{"formula": "non-crystalline InGaZnO4", "case": "O atom (bonded to 2 In and 1 Ga; 2.97 Å from the defect) at an O vacancy (charge 0; the missing O was bonded to 2 Ga and 1 Zn; nearest metals Ga at 1.4 Å, Ga at 1.5 Å, Zn at 2.8 Å, In at 2.9 Å and In at 3.4 Å)", "xc": "DFT-r2SCAN", "remark": "not checked against measurements; a learned potential made the glass; includes a lasting rearrangement of the glass; with the core hole its sign may differ", "initial-state ΔBE(O 1s) vs. the O mean in the defect-free film [eV]": 0.00, "defect-induced initial-state shift in the O 1s binding energy of the same atom [eV]": 0.06}
{"formula": "amorphous In-Ga-Zn-O (In:Ga:Zn = 4:1:1)", "case": "O atom (bonded to 3 In and 1 Zn; 3.47 Å from the defect) at an O vacancy holding two H (charge +2; as one H on metal and a hydroxyl; the missing O was bonded to 3 In and 1 Ga; nearest metals In at 2.2 Å, In at 2.2 Å, In at 2.3 Å, Ga at 2.4 Å and In at 3.1 Å)", "xc": "DFT-r2SCAN", "remark": "not checked against measurements; a learned potential made the glass; without the cell's charged background, about 0.2 eV higher per unit of positive charge; with the core hole its sign may differ", "initial-state ΔBE(O 1s) vs. the O mean in the defect-free film [eV]": 0.17, "defect-induced initial-state shift in the O 1s binding energy of the same atom [eV]": 0.06}
{"formula": "amorphous In-Ga-Zn-O (In:Ga:Zn = 1:3:6)", "case": "O atom (bonded to 1 Ga and 2 Zn; 2.94 Å from the defect) at an O vacancy (charge +2; the missing O was bonded to 2 Ga and 2 Zn; nearest metals Zn at 2.4 Å, Ga at 2.4 Å, Zn at 2.5 Å, Ga at 3.0 Å and Zn at 3.1 Å)", "xc": "DFT-r2SCAN", "remark": "not checked against measurements; a learned potential made the glass; without the cell's charged background, about 0.2 eV higher per unit of positive charge; with the core hole its sign may differ", "initial-state ΔBE(O 1s) vs. the O mean in the defect-free film [eV]": 0.63, "defect-induced initial-state shift in the O 1s binding energy of the same atom [eV]": 0.56}
{"formula": "amorphous In-Ga-Zn-O (In:Ga:Zn = 1:1:2)", "case": "O atom (bonded to 2 In and 1 Zn; 3.49 Å from the defect) at an O vacancy holding one H (charge -1; as H on metal; the missing O was bonded to 1 In, 1 Ga and 2 Zn; nearest metals In at 1.7 Å, In at 2.1 Å, Zn at 2.2 Å, Ga at 2.7 Å and Zn at 3.2 Å)", "xc": "DFT-r2SCAN", "remark": "not checked against measurements; a learned potential made the glass; metals trap two of the electrons, and in HSE06 such forms are almost never as stable as charge +1; includes a lasting rearrangement of the glass; without the cell's charged background, about 0.2 eV higher per unit of positive charge; with the core hole its sign may differ", "initial-state ΔBE(O 1s) vs. the O mean in the defect-free film [eV]": -0.17, "defect-induced initial-state shift in the O 1s binding energy of the same atom [eV]": -0.23}
{"formula": "amorphous Ga-Zn oxide (Ga:Zn = 2:1)", "case": "O atom (of a hydroxyl; neighbours Ga at 1.86 Å (which has 4 O), Zn at 1.93 Å (4 O); H at 1.001 Å; 1.0 Å from the defect) at interstitial H (charge +1; as a hydroxyl; nearest metals Zn at 2.3 Å, Ga at 2.4 Å, Zn at 2.6 Å, Zn at 2.8 Å and Ga at 3.1 Å)", "xc": "DFT-r2SCAN", "remark": "not checked against measurements; a learned potential made the glass; without the cell's charged background, about 0.2 eV higher per unit of positive charge; with the core hole its sign may differ", "initial-state ΔBE(O 1s) vs. the O mean in the defect-free film [eV]": 0.44, "defect-induced initial-state shift in the O 1s binding energy of the same atom [eV]": 0.89}
{"formula": "amorphous In-Ga oxide (In:Ga = 1:1)", "case": "O atom (bonded to 2 In and 2 Ga; to 1 In and 2 Ga without the defect; 2.60 Å from the defect) at interstitial H (charge +1; as a hydroxyl; nearest metals In at 2.6 Å, Ga at 2.8 Å, In at 2.8 Å, Ga at 3.0 Å and Ga at 3.0 Å)", "xc": "DFT-r2SCAN", "remark": "not checked against measurements; a learned potential made the glass; without the cell's charged background, about 0.2 eV higher per unit of positive charge; with the core hole its sign may differ", "initial-state ΔBE(O 1s) vs. the O mean in the defect-free film [eV]": 0.57, "defect-induced initial-state shift in the O 1s binding energy of the same atom [eV]": 0.08}
{"formula": "amorphous In-Ga-Zn oxide (In:Ga:Zn = 2:1:1)", "case": "O atom (bonded to 2 In, 1 Ga and 1 Zn; 3.89 Å from the defect) at an O vacancy holding two H (charge +2; as one H on metal and a hydroxyl; the missing O was bonded to 1 In, 1 Ga and 2 Zn; nearest metals In at 1.8 Å, Zn at 2.0 Å, Zn at 2.2 Å, Ga at 2.4 Å and Zn at 3.6 Å)", "xc": "DFT-r2SCAN", "remark": "not checked against measurements; a learned potential made the glass; without the cell's charged background, about 0.2 eV higher per unit of positive charge; with the core hole its sign may differ", "initial-state ΔBE(O 1s) vs. the O mean in the defect-free film [eV]": 0.25, "defect-induced initial-state shift in the O 1s binding energy of the same atom [eV]": 0.12}
{"formula": "amorphous In-Ga-Zn oxide (In:Ga:Zn = 1:1:4)", "case": "O atom (bonded to 2 Ga and 1 Zn; to 2 Ga and 2 Zn without the defect; 3.86 Å from the defect) at an O vacancy holding one H (charge +1; as H on metal; the missing O was bonded to 1 In and 2 Zn; nearest metals Zn at 1.8 Å, In at 2.0 Å, Zn at 3.0 Å, Zn at 3.1 Å and Ga at 3.1 Å)", "xc": "DFT-r2SCAN", "remark": "not checked against measurements; a learned potential made the glass; without the cell's charged background, about 0.2 eV higher per unit of positive charge; with the core hole its sign may differ", "initial-state ΔBE(O 1s) vs. the O mean in the defect-free film [eV]": 0.42, "defect-induced initial-state shift in the O 1s binding energy of the same atom [eV]": -0.28}
{"formula": "amorphous In-Ga-Zn-O (In:Ga:Zn = 4:2:3)", "case": "O atom (bonded to 1 In and 2 Ga; 2.95 Å from the defect) at interstitial H (charge +1; as a hydroxyl; nearest metals Ga at 2.5 Å, In at 2.5 Å, In at 2.6 Å, Ga at 2.7 Å and In at 2.8 Å)", "xc": "DFT-r2SCAN", "remark": "not checked against measurements; a learned potential made the glass; without the cell's charged background, about 0.2 eV higher per unit of positive charge; with the core hole its sign may differ", "initial-state ΔBE(O 1s) vs. the O mean in the defect-free film [eV]": 0.09, "defect-induced initial-state shift in the O 1s binding energy of the same atom [eV]": 0.05}
{"formula": "non-crystalline In-Zn oxide of metal composition In:Zn = 1:3", "case": "O atom (bonded to 1 In and 3 Zn; 3.42 Å from the defect) at an O vacancy holding one H (charge +1; as H on metal; the missing O was bonded to 1 In and 3 Zn; nearest metals Zn at 2.0 Å, Zn at 2.0 Å, In at 2.4 Å, Zn at 2.4 Å and Zn at 3.2 Å)", "xc": "DFT-r2SCAN", "remark": "not checked against measurements; a learned potential made the glass; without the cell's charged background, about 0.2 eV higher per unit of positive charge; with the core hole its sign may differ", "initial-state ΔBE(O 1s) vs. the O mean in the defect-free film [eV]": 0.09, "defect-induced initial-state shift in the O 1s binding energy of the same atom [eV]": 0.05}
{"formula": "non-crystalline In-Zn oxide of metal composition In:Zn = 1:1", "case": "O atom (bonded to 4 In; 3.49 Å from the defect) at interstitial H (charge -1; as H on metal; nearest metals In at 1.8 Å, Zn at 2.3 Å, Zn at 2.6 Å, Zn at 2.7 Å and In at 3.2 Å)", "xc": "DFT-r2SCAN", "remark": "not checked against measurements; a learned potential made the glass; usually not the lowest form at this charge; without the cell's charged background, about 0.2 eV higher per unit of positive charge; with the core hole its sign may differ", "initial-state ΔBE(O 1s) vs. the O mean in the defect-free film [eV]": -0.04, "defect-induced initial-state shift in the O 1s binding energy of the same atom [eV]": -0.09}
{"formula": "amorphous In-Ga-Zn-O (In:Ga:Zn = 2:1:2)", "case": "O atom (bonded to 2 In and 2 Zn; 2.80 Å from the defect) (the higher in shift of 2 such) at an O vacancy (charge +2; the missing O was bonded to 1 Ga and 3 Zn; nearest metals Ga at 1.8 Å, Zn at 2.0 Å, Zn at 2.2 Å, Zn at 2.7 Å and In at 3.6 Å)", "xc": "DFT-r2SCAN", "remark": "not checked against measurements; a learned potential made the glass; without the cell's charged background, about 0.2 eV higher per unit of positive charge; with the core hole its sign may differ", "initial-state ΔBE(O 1s) vs. the O mean in the defect-free film [eV]": 0.34, "defect-induced initial-state shift in the O 1s binding energy of the same atom [eV]": 0.41}